Calculated properties

r²SCAN predicts that a (110) slab of chalcopyrite magnesium germanium diarsenide (10.6 Å thick layer) has an E_vac − E_VBM of 5.44 eV.

HSE06 predicts that a (10-10) slab of ordered Mg0.5Zn0.5Se (space group P63mc) (7.2 Å thick layer) has an E_vac − E_VBM of 6.52 eV.

PBE gives a (11-20) slab of ordered Ga0.6Al0.4Sb (space group R3m) (4.4 Å thick layer) an E_vac − E_VBM of 4.94 eV.

HSE06@PBE gives an atomically thin sheet of ReAg2Cl6 (space group R-3) (layer number N = 1) an E_vac − E_VBM of 7.29 eV.

r²SCAN predicts that a (110) slab of antifluorite potassium monoxide (space group Fm-3m) (6.7 Å thick layer) has an E_vac − E_VBM of 2.56 eV.

LDA predicts that a (11-20) slab of CdZrCSe (space group P3m1) (6.0 Å thick layer) has an E_vac − E_VBM of 3.56 eV.

revTPSS predicts that a (11-20) slab of BAlP2 (space group R3m) (3.5 Å thick layer) has an E_vac − E_VBM of 5.72 eV.

PBE predicts that a (001) slab of WTiO4 (space group P2/c) (4.9 Å thick layer) has an E_vac − E_VBM of 5.30 eV.